First-principles data

Task: estimate the DFT (r2SCAN) result for Ba₃SnS₄ (No. 25) (remark: doubtful).
Answer: average ε_∞ 5.963 and n_∞ (orientational average) 2.442

Task: estimate the DFT-PBEsol result for SrScPt₂Zn (No. 119) (remark: without LO-TO splitting).
Answer: maximum zone-center phonon frequency (no LO-TO splitting) 255 cm-1

In the lab, Ir (fcc, Fm-3m) shows a band gap of 0 eV (a metal, no gap).
Q: What does hybrid DFT (HSE06) give for hcp iridium?
A: The calculated electronic band gap is 0.00 eV.

Q: What does hybrid DFT (HSE06) give for ordered YGa₁.₅Al₁.₅ (No. 47) (remark: doubtful: the k-mesh, or the interpolation on it, may be too coarse)?
A: The N(E) within ~0.2 eV of E_F is 0.375 states/eV per atom.

Q: What does SG4 give for PbS₂ (lead(IV) sulfide) (No. 58)?
A: The average volume per atom is 27.3 Å³/atom.

Q: What does DFT (r2SCAN) give for TiIrCu₄ (No. 216)?
A: The electrical resistivity at 300 K is 46.1 micro-ohm cm.

Q: What does SevenNet-l3i5 (machine-learned potential) give for Mg4Bi2AsPO12 (Amm2)?
A: The average volume per atom is 13.2 Å³/atom.

Q: What does DFT (r2SCAN) give for Ga₄NP₂Bi (No. 160)?
A: The frequency of the lowest Γ-point optical mode (negative values denote imaginary frequencies) is 23.31 cm-1.

Q: What does rVV10 give for Sc₂AlP (No. 63)?
A: The N(E) within ~0.2 eV of E_F is 0.409 states/eV per atom.

Q: What does MEAM (force field) give for fct iron platinum (+3% [100] uniaxial strain, lateral dimensions fixed)?
A: The E(ε) − E(0) is 11.49 meV atom⁻¹ and the tension-positive uniaxial stress is 8.786 GPa.

When Ga0.2Al0.8Sb (alloy, F-43m) is measured, the band gap is 1.49 eV (300 K, cast ingot, p-type 8.6e17 to 2.8e18 cm-3, optical).
Q: What does SCAN0 give for ordered Ga₀.₂Al₀.₈Sb (No. 160)?
A: The calculated direct band gap is 1.954 eV.

Q: What does r²SCAN+D3(BJ)-ATM give for ZnAl₄Sb₄S (No. 160) (strained +1.12% in shear between [0001] and [1-100])?
A: The E(ε) − E(0) is 0.297 meV atom⁻¹ and the τ is 0.310 GPa.

Task: estimate the r²SCAN+SOC result for Mg₃TaN₃ (No. 63) (biaxial ε_∥ = +1%, (100) plane).
Answer: E(ε) − E(0) 0.961 meV atom⁻¹ and mean biaxial stress (tension positive) 1.137 GPa

Task: estimate the r²SCAN+D3(BJ) result for Zr₃SSe₃Te₂ (No. 156).
Answer: N(E) within ~0.2 eV of E_F 0.171 states/eV per atom

Task: estimate the WC result for PbZnTe₂ (No. 115) (constrained to the HgZnTe₂ lattice) (remark: doubtful: the gap is so narrow that the bands may be crossed or inverted).
Answer: calculated direct band gap 0.682 eV

Q: What does DFT-PBEsol give for B₆N₅Sb (No. 25)?
A: The N(E) within ~0.4 eV of E_F is 0.108 states/eV per atom.

Q: What does PET-OMAD-S (machine-learned potential) give for KLiCu2Br4 (I222)?
A: The formation energy is -1.01 eV atom⁻¹.

Task: estimate the SevenNet-l3i5 (machine-learned potential) result for Nb₃WO₈ (No. 221) (remark: without LO-TO splitting).
Answer: maximum zone-center phonon frequency (no LO-TO splitting) 560 cm-1

Q: What does DFT (r2SCAN) give for WPt (No. 129)?
A: The average volume per atom is 15.5 Å³/atom.

Task: estimate the r²SCAN-L result for Hf₂GaN (No. 194).
Answer: formation energy -1.19 eV atom⁻¹

Task: estimate the PET-OMAD-S (machine-learned potential) result for ordered In₀.₈Al₀.₂N (No. 119) (remark: without LO-TO splitting).
Answer: maximum zone-center phonon frequency (no LO-TO splitting) 638 cm-1

Q: What does vdW-DF-cx give for Fe₂Co₃Si (No. 164)?
A: The N(E) within ~0.2 eV of E_F is 1.015 states/eV per atom, the spin polarization near the Fermi level is -64.35 % and the maximum site-projected spin moment is 2.714 μ_B.

Q: What does HLE17 give for ordered Zn₀.₂₅Cd₀.₅Hg₀.₂₅S (No. 111)?
A: The electron effective mass m* is 0.19 mₑ.

Task: estimate the hybrid DFT (HSE06) result for MoCu₃ (No. 221) (constrained to the MoZn₃ lattice).
Answer: N(E) within ~0.2 eV of E_F 0.474 states/eV per atom, spin polarization near the Fermi level -86.03 % and maximum site-projected spin moment 2.287 μ_B